Simulation summary

formula	case	theory	remark	initial-state ΔBE(In 1s) vs. the In mean in the defect-free film [eV]	defect-induced initial-state shift in the In 1s binding energy of the same atom [eV]
a-InGaZnO₄	In atom (bonded to 5 O; to 6 O without the defect; 2.19 Å from the defect) at an O vacancy (charge +2; the missing O was bonded to 3 In and 1 Zn; nearest metals Zn at 1.7 Å, In at 2.2 Å, In at 2.3 Å, Ga at 3.1 Å and Ga at 3.3 Å)	DFT (r2SCAN)	not checked against measurements; a learned potential made the glass; includes a lasting rearrangement of the glass; without the cell's charged background, about 0.2 eV higher per unit of positive charge; with the core hole its sign may differ	0.07	0.22